{"compound": "Si(110), with one H on each top Si atom", "system": "etch step (*Si)(*SiH)2SiH + CF2(g) → (*SiH)2SiH-CF2-*Si (CF2 inserting into the Si-Si back bond), 1.25 nm² cell", "method": "transition-state theory on HSE06-D3(BJ)//r2SCAN+rVV10 with a CCSD(T) cluster correction", "remark": "r2SCAN+rVV10 missed its lab check on barriers", "log10 of the rate of crossing the barrier in s⁻¹ (from the gas at 1 Torr, per free site, 25 °C)": -28.4, "log10 of the rate of crossing the barrier in s⁻¹ (from the gas at 1 Torr, per free site, 250 °C)": -15.7, "log10 of the rate of crossing the barrier in s⁻¹ (from the gas at 1 Torr, per free site, 600 °C)": -8.8, "log10 of the rate constant of crossing the barrier in s⁻¹ (from the adsorbed state, 25 °C)": -20.3}
{"compound": "α-cristobalite SiO2(101), θ(F) = 4.9 nm⁻²", "system": "etch step F2(g) → 2 F (near the surface, with no covalent bond to it), with none of the surface's bonds parted, where F isn't free, but shares its unpaired electron with O, 2.0 Å away (the first reaction of F2 near the Si-O back bond of (*O)SiF3; once the site has reacted with 2 HF), periodic surface cell, 1.63 nm² in area", "method": "transition-state theory on ωB97M-V//r2SCAN+rVV10", "remark": "r2SCAN+rVV10 missed its lab check on barriers; a spin crossing wasn't calculated; another bond may react more easily; its electronic state is in doubt", "log10 of the rate of crossing the barrier in s⁻¹ (from the gas at 1 Torr, per free site, 25 °C)": -20.2, "log10 of the rate of crossing the barrier in s⁻¹ (from the gas at 1 Torr, per free site, 250 °C)": -10.2, "log10 of the rate of crossing the barrier in s⁻¹ (from the gas at 1 Torr, per free site, 600 °C)": -4.7}